[r²SCAN] orthorhombic PbP (011) surface in Pmma: surface energy = 0.31 J/m^2
[r²SCAN] triclinic Y2AgBiAl2Ti2O12 (1-11) surface in P1: surface energy = 1.30 J/m^2
[r²SCAN] cubic bismuth ruthenium oxide (Bi2Ru2O7) in Fd-3m, (110) surface plane: surface energy = 0.97 J/m^2
[r²SCAN] tetragonal Re2BeB2 (201) surface in P4/mbm: surface energy = 2.70 J/m^2
[r²SCAN] chalcopyrite CdGeP2 in I-42d, (110) surface: surface energy = 0.72 J/m^2
[r²SCAN] orthorhombic Zr2CoNiGeSb (001) surface in I212121, spin-paired calculation (remark: may be polar): surface energy = 1.97 J/m^2
[r²SCAN] tetragonal PtInTaO6 (100) surface in P42nm: surface energy = 1.51 J/m^2
[r²SCAN] rhombohedral PbNiMn2O6 (0001) surface in R-3: surface energy = 0.03 J/m^2